DFT results

Formula; Symmetry; Theory; Result
ScNi2B; P6222; r2SCAN; "plasma energy 1.23 eV; RMS Fermi velocity 1.95 ×10⁵ m/s; product of resistivity and mean free path 71.5 ×10⁻¹⁶ Ω m²; plasma frequency along the direction where it is lowest 1.04 eV; largest principal plasma frequency 1.55 eV; electrical resistivity times electron mean free path (ρ·λ) for transport along the best axis 54.4 ×10⁻¹⁶ Ω m²"
orthorhombic BeLuKS3; Cmcm; r2SCAN shifted to the HSE06 gap; "index of refraction for a-polarized light (589 nm) 2.24; refractive index n along [010] at λ = 589 nm 2.11; refractive index n in the crystallographic c direction at λ = 589 nm 2.23"